Formula & Symmetry & Case & lab value & Method & Remark & Result \\
\hline
HfTiO4 & P-421m & uniaxial [100] strain of +1% & - & DFT (PBE) & - & average volume per atom 11.7 A^3/atom \\
Al2PSb & P-4m2 & -2.4% uniaxial strain along [100] & - & rev-vdW-DF2 & without LO-TO splitting & top zone-centre optical mode 387 cm⁻¹ \\
ZrTi2VSi4 & Pmmm & - & - & r2SCAN+D3(BJ)-ATM & - & mean density of states in a window of roughly ±0.2 eV centred on E_F 0.532 states/eV per atom \\
PtNi2Al3 & Fmm2 & - & - & optB88-vdW & - & mean density of states in a window of roughly ±0.2 eV centred on E_F 0.395 states/eV per atom \\
CaLu2Ni2In7 & R-3m & - & - & DFT (PBE) & - & average volume per atom 23.0 A^3/atom \\
TaS2 & - & 2D form & - & DFT (PBEsol) & without LO-TO splitting & top zone-centre optical mode 393 cm⁻¹ \\
PbSrZr2O6 & R3m & - & - & SevenNet-0 (machine-learned potential) & - & average volume per atom 15.1 A^3/atom \\
InGa3O6 & Cm & uniaxial [100] strain of -2% & (In0.25Ga0.75)2O3 (alloy): band gap 4.55 eV (PLD film) & vdW-DF2 & - & calculated VBM–CBM gap 1.05 eV \\